InAlO$_{3}$ (R3c, No. 161)
functional: PBE
electron effective mass: 0.29 m₀

SnGeC14 (P-42m)
functional: r²SCAN+rVV10+SOC
remark: doubtful
electron effective mass: 0.43 m₀

SnGeN$_{2}$ (R3m, No. 160)
functional: LDA
remark: doubtful: it relaxed to a cell whose proportions differ from the given one's by over 8%
electron effective mass: 0.36 m₀

Sr2PbTiO6 (P4/mmm)
functional: PBEsol
electron effective mass: 0.31 m₀

In$_{2}$GaYN$_{4}$ (Pm, No. 6), 3 GPa
functional: PBEsol
electron effective mass: 0.13 m₀

TaNbSe$_{5}$ (Pmm2, No. 25)
functional: PBEsol
electron effective mass: 0.73 m₀

Ba$_{2}$SrTi$_{3}$O$_{9}$ (P4/mmm, No. 123)
functional: PBEsol
electron effective mass: 0.56 m₀

CdSn$_{2}$ZnO$_{4}$ (P4mm, No. 99)
functional: LDA
electron effective mass: 0.46 m₀

Sn$_{6}$SSe$_{5}$ (Amm2, No. 38)
functional: rev-vdW-DF2
remark: doubtful: the gap is so narrow that the bands may be inverted
electron effective mass: 0.22 m₀

spinel CdRh$_{2}$O$_{4}$
functional: r2SCAN
electron effective mass: 0.55 m₀

ZnInAlO$_{4}$ (Imma, No. 74), +1.12% shear, axes [100] and [001]
functional: r2SCAN
electron effective mass: 0.28 m₀

TlNaNiF$_{4}$ (I4mm, No. 107)
functional: PBE+U
electron effective mass: 0.68 m₀

Mg$_{3}$SiGe$_{2}$N$_{6}$ (C2/m, No. 12)
functional: revTPSS
remark: doubtful
electron effective mass: 0.43 m₀

CdGe$_{2}$Br$_{6}$ (P$\bar{3}$m1, No. 164)
functional: PBE
electron effective mass: 0.35 m₀

HfGeZrTiO8 (I-4), +0.8% biaxial strain in the (001) plane
functional: PBEsol
electron effective mass: 2.41 m₀

Ga$_{2}$AlInO$_{6}$ (R3, No. 146)
functional: r2SCAN
electron effective mass: 0.25 m₀